HSE06-D3(BJ)//r2SCAN+rVV10 with a ωB97M-V cluster correction predicts that the reaction O-H* + W(NtBu)2(NMe2)2 → O-W(NtBu)(NHtBu)(NMe2)2* (addition across a double bond) on α-cristobalite SiO2(101) at a hydroxyl coverage of 4.9 nm⁻² (one OH per silanol Si) (1.63 nm² surface cell) (remark: not checked against measurements) has an activation barrier (largest energy increase from a minimum to a saddle) of 0.47 eV, a ΔE_TS (vs. separated reactants) of -0.73 eV, a barrier of the reverse reaction (largest minimum-to-saddle energy rise) of 0.88 eV and an overall ΔE‡ (greatest rise from any state to any that follows it) of 0.47 eV.